o-HfO2 in Pca2_1, orthorhombic, scandium–nitrogen defect pair (Sc_Hf–N_O), charge +1, spin 1/2, on the O site with 3 Hf at a mean 2.10 Å, about C1 symmetry, nucleus: Hf with 7 O at 2.05 to 2.41 Å, 3.22 Å from the atom with the most spin / HSE06 (remark: the electron may be partly the host's own; the isotropic part lacks core polarization) / ¹⁷⁷Hf isotropic hyperfine parameter a_iso: 18.8 MHz / ¹⁷⁷Hf anisotropic hyperfine parameter b (A∥ = a + 2b): 1.92 MHz